α-MnMoO4 (C2/m), temperature: 300
functional: Boltzmann equation in PET-OMat, on a structure that the potential relaxed and DFT didn't
mean ratio of phonon linewidth to phonon frequency at 300 K from the Boltzmann equation with MLIP force constants: 8.16 %

tetragonal Cd₂Ge₇O₁₆ (P4̄b2)
functional: HSE06, of the electrons alone, at long wavelengths
double refraction: 0.014
RI: 1.831

Ag3SnTe3 (R-3)
functional: r2SCAN
density: 7.06 g/cm3
energy relative to the most stable decomposition products: 34 meV atom⁻¹
energy of cohesion: 2.79 eV/atom
total DOS at the Fermi energy: 0.27 per eV per atom

brannerite-type ZnV2O6 (C2/m)
functional: r²SCAN+U
high-frequency relative permittivity: 5.32
min ω_opt(Γ): 72 1/cm
highest optical phonon frequency for q → 0 including the nonanalytic term: 985 1/cm
lowest IR-active phonon frequency: 72 1/cm
birefringence in the static limit: 2.165

tetragonal La₃BiO₂ (I4/mmm), (105) surface
functional: r2SCAN
γ_surf: 0.71 J/m^2

Heusler Pd₂MnGe
functional: r2SCAN
average volume per atom: 14.8 Å³ per atom

tetragonal ZnAlCrO₄ (P4₁22)
functional: r²SCAN+U
largest atomic magnetic moment: 2.44 μ_B
magnetisation μ_0M: 0.00 T
energetic preference for ferromagnetism over the lowest-lying alternative ordering: -16 meV per magnetic atom

orthorhombic Mg₃NiRh₂ (Cmmm), (010) surface, nonmagnetic calculation
functional: PBEsol
γ_surf: 1.65 J/m^2

tetragonal In₂SbP (I4̄2d)
functional: r2SCAN
κ_L along the highest-κ direction at 300 K (r2SCAN, BTE): 14.04 W m-1 K-1
relative increase in r²SCAN κ_lat at T = 300 K on removing phonon-isotope scattering: 0.37 %

AcVO4 (I41/amd)
functional: r²SCAN+rVV10
bulk modulus K: 111 GPa

ZrGeSi (Cmcm)
functional: r²SCAN, from the Fermi surface
mean intraband plasma frequency: 3.30 eV

orthorhombic Ba₂MnS₃ (Pnma)
functional: HSE06
calculated direct band gap: 2.78 eV

Ca2Hf7O16 (R-3)
functional: r²SCAN with the gap of HSE06, with independent particles
extinction coefficient k of the film at 193 nm: 0.09
film refractive index at 193 nm: 2.65

monoclinic Rh₃Ge₅ (P2₁/c)
functional: HSE06
calculated direct band gap: 0.42 eV

trigonal SrScIO₆ (P312)
functional: r2SCAN
net magnetic moment μ: 0.00 Bohr magnetons per atom

TlCu4S3 (P4/mmm)
functional: Eliashberg theory (on r²SCAN's linear response, with PBEsol's spin-orbit correction)
electronic heat capacity coefficient calculated with r2SCAN, after any correction for spin-orbit interaction: 11.09 mJ/(mol K²)
anisotropic Eliashberg T_c (r2SCAN, with any spin-orbit correction): 0.3 K
λ_ep: 0.39
isotropic Eliashberg T_c: 0.0 K
product λ⟨ω²⟩ of EPC constant and mean square phonon frequency in r2SCAN, with any SOC correction: 85 meV²
r2SCAN logarithmically averaged phonon energy ħω_log, with the spin-orbit coupling correction if any: 8.8 meV

monoclinic CaGeSe₂ (Pm)
functional: strained cells' stresses (r²SCAN+rVV10)
longitudinal modulus used as AMSET input: 75 GPa

rhombohedral CsNiAsO₄ (R3̄)
functional: r²SCAN+U
phonon mean free path at 50% cumulative lattice thermal conductivity at 300 K (BTE, r2SCAN+U): 49.2 nm
4-phonon to total scattering rate ratio τ_4ph⁻¹/τ_tot⁻¹ for heat-carrying modes (phonon BTE, r2SCAN+U, 300 K): 4.8 %

cubic Th₆Mn₂₃ (Fm3̄m)
functional: r2SCAN
density: 8.30 g/cm3
energy relative to the most stable decomposition products: -14 meV atom⁻¹
energy of cohesion: 3.83 eV/atom
total DOS at the Fermi energy: 0.55 per eV per atom

orthorhombic Ru₂Si (Pnma)
functional: optB86b-vdW
average volume per atom: 13.1 Å³ per atom

orthorhombic Ge₂Se (Cmcm)
functional: r²SCAN+D4
rigidity modulus: 24 GPa
Young's modulus: 58 GPa

Ca5Bi6O8Cl12 (Immm)
functional: strained cells' stresses (r²SCAN+rVV10)
longitudinal modulus used as AMSET input: 78 GPa

cubic K₆SrCl₈ (Fm3̄m)
functional: HSE06
E_f: -2.20 eV/atom

chalcopyrite CuGaTe2 (I-42d), temperature: 300
functional: r2SCAN
maximum over directions of the r2SCAN lattice thermal conductivity (LTC) at 300 K: 11.88 W m-1 K-1
isotopically pure average lattice thermal conductivity at 300 K (r2SCAN, BTE): 12.02 W m-1 K-1
Γ_4ph/Γ_total of heat-carrying phonons at 300 K (r2SCAN, BTE): 15.0 %
thermal-conductivity-weighted median phonon mean free path at 300 K from r2SCAN BTE calculations: 183.7 nm
κ_L along a at 300 K (BTE, r2SCAN): 11.73 W m-1 K-1
b-axis lattice thermal conductivity at 300 K from the Boltzmann transport equation with r2SCAN: 11.73 W m-1 K-1
expt.: thermal conductivity = 0.064 W/(cm K) (chalcopyrite)